Computed values

When YAgOS [I-4m2] (at 6 GPa) is calculated with PET-MAD-S 1.6 (machine-learned potential), the lowest zone-center optical phonon frequency (negative if imaginary) is -227.9 cm⁻¹.
When PtGe [Pm-3m] is calculated with r2SCAN, the density of electronic states g(E) within roughly 0.2 eV on either side of the Fermi level is 0.456 states/eV per atom and the mean carrier speed at the Fermi energy is 8.395 10⁵ m/s.
When ordered GeS0.5Se1.5 [C2] is calculated with PBE, the calculated VBM–CBM gap is 1.74 eV.
When a two-dimensional crystal of CaAl2S4 is calculated with HSE06@PBE, the calculated VBM–CBM gap is 2.86 eV.